Calculated properties

Within DFT (PBEsol), wurtzite aluminum nitride is found to have an effective mass of electrons of 0.29 m₀.
SrLa2SnO6 (R3) (-1% biaxial strain in the (0001) plane) was studied in DFT (PBEsol), where its effective mass of electrons equals 0.54 m₀.
Within DFT (r2SCAN), monoclinic Cs2TiF2Cl4 (C2/m) (remark: doubtful) is found to have an effective mass of electrons of 3.10 m₀.
trigonal BaFeTeO6 (P312) was studied in rSCAN (remark: doubtful), where its effective mass of electrons equals 3.38 m₀.
Within hybrid DFT (HSE06), tetragonal LiAgB2S4 (I-4) ([110], [001] shear strain component = +1.12%) is found to have an effective mass of electrons of 0.42 m₀.
tetragonal Ga2CS (P-4m2) (cell parameters taken from Al2CS) was studied in HISS, where its effective mass of electrons equals 0.26 m₀.
PbF4 (C2/c) was studied in rev-vdW-DF2, where its effective mass of electrons equals 0.33 m₀.
Within r2SCAN+D3(BJ), rhombohedral La2Te2S (R-3m) (under biaxial strain of +3% in the (0001) plane, other dimensions fixed) is found to have an effective mass of electrons of 0.77 m₀.
rhombohedral Hf2PtS6 (R-3) was studied in r2SCAN+D3(BJ) (remark: doubtful), where its effective mass of electrons equals 1.22 m₀.
trigonal Sn2HfSSe5 (P3m1) was studied in LAK, where its effective mass of electrons equals 0.44 m₀.
Within SCAN, NaAl2TaO6 (R-3) (remark: doubtful) is found to have an effective mass of electrons of 1.90 m₀.
Within hybrid DFT (HSE06), Li4HF3 (Pm-3m) (+1.5% uniaxial strain along [111]) (remark: doubtful: the differences between the cells may be largely numerical noise or rounding) is found to have an effective mass of electrons of 1.20 m₀.